First-principles data

Within PBEsol+DMFT, WVSiC3 [No. 156] is found to have a computed Eg of 0.00 eV.

Within HSE12, Ag8Ti [No. 139] (remark: doubtful) is found to have a cell volume per atom of 17.8 Å³ per atom.

Within r2SCAN, TlZr2N MAX phase is found to have an enthalpy of formation of -1.14 eV/atom.

Within r2SCAN, Ag5Y [No. 12] is found to have a mass density of 9.001 g/cm^3, an avg. NN distance rNN of 2.936 Å, a unit cell dimension a of 9.455 Å, a unit-cell parameter b of 4.109 Å, a unit-cell parameter c of 6.248 Å and a conventional unit-cell parameter β of 107.2 deg.

Within PBEsol, FeLiCsS2 [No. 67] (spins up-up-down) (remark: doubtful) is found to have an energy difference E − E(ferromagnetic start) of 3.571 meV per Fe atom.

Mn6Si [No. 166] was studied in HSEsol (remark: doubtful: the run may have ended in a false, metastable or unconverged electronic or spin state), where its cell volume per atom equals 15.4 Å³ per atom.

C24H16F4I2N2 [P-1] (+1.2% uniaxial strain along [010]) was studied in rVV10, where its E_strained − E_unstrained equals 0.057 meV/atom and its uniaxial stress (+ tensile, − compressive) equals 0.069 GPa.

Within PBEsol, Ni4MnY2Sb3 [No. 115] is found to have an average DOS within approximately ±0.2 eV of the Fermi level of 0.624 states/eV per atom, a degree of spin polarisation around EF of -0.76 %, a Hill-averaged shear modulus GH of 32.93 GPa, a Young's modulus (Voigt–Reuss–Hill average) of 90.49 GPa, an elastic stiffness c11 of 175.0 GPa and an elastic stiffness c12 of 74.05 GPa.